DFT results

Compound  Symmetry  System  Theory  Remark  Result
Ti2Pd3Ag  P4mm  Ag-site Cd, site fraction 1/4  TM  -  density of states within about 0.4 eV of the Fermi level 0.547 states/eV per atom
CrMn2Ni5  I4/mmm  -  MEAM (force field)  -  shear modulus (Hill average) 65.34 GPa; Young's modulus (Hill average) 174.4 GPa; elastic constant C11 280.5 GPa; elastic constant C12 102.7 GPa; elastic constant C13 145.6 GPa; elastic constant C33 232.9 GPa
AuIn2SnBi (11-20)  P3m1  film 9.0 angstroms in thickness  PBEsol  -  work function 4.1 eV
Ti2VMo2  R-3m  Hf substituting for Ti, 1 in 14  optPBE-vdW  doubtful: it includes the strain energy of another functional's geometry  substitution energy 0.4 eV